When PtCo₇Si₄ (No. 25) is calculated with DFT-PBEsol, the formation energy is -0.5 eV per atom.

When Cu₂GePBi (No. 99) is calculated with PET-MAD-S 1.6 (machine-learned potential), the formation energy is 0.2 eV per atom.

When CdZn2Te3 (Cm) (Cm order with 44% unlike pairs) is calculated with PET-OMat-S (machine-learned potential), the formation energy is -0.5 eV per atom.

When Mg₅HgSe₅Te (No. 156) is calculated with PET-OMat-S (machine-learned potential), the formation energy is -1.0 eV per atom.

When Ba2ZrTiO6 (P4mm) is calculated with DFT (LDA) (remark: doubtful: it includes the strain energy of another functional's geometry), the formation energy is -3.5 eV per atom.

When NiPd (No. 194) is calculated with MACE-MPA-0 (machine-learned potential), the formation energy is 0.1 eV per atom.

We ran DFT-PBEsol on CoCu₅ (No. 164) and found that its formation energy is 0.1 eV per atom.

When TiPtS₂Se₂ (No. 10) is calculated with PBE+D3(BJ), the formation energy is -0.8 eV per atom.

We ran DFT-PBE on MgMnF₄ (No. 65) (remark: doubtful: it includes the strain energy of another functional's geometry) and found that its formation energy is -2.9 eV per atom.

We ran r²SCAN+D3(BJ) on ordered In₀.₇₅Ga₀.₂₅Se₀.₅S₀.₅ (No. 160) and found that its formation energy is -0.7 eV per atom.

We ran rSCAN on ordered PbGe₀.₅Sn₀.₅ (No. 25) (remark: doubtful: it includes the strain energy of another functional's geometry) and found that its formation energy is 0.2 eV per atom.

We ran DFT-PBEsol on GST124 (No. 166) and found that its formation energy is 0.0 eV per atom. As measured, it has a formation enthalpy of -79.14 kJ/mol (layered tetradymite-like, 298 K, silver-saturated, extrapolated from 455-505 K, EMF of galvanic cells).